[r2SCAN] cubic MnCo7 (Fm-3m, cubic): computed electronic band gap = 0.00 eV
[r2SCAN] orthorhombic LaNi4Si (Cmmm, orthorhombic): C11 = 218 GPa, C12 = 92.9 GPa, C13 = 112 GPa, C22 = 216 GPa, C23 = 120 GPa, C33 = 267 GPa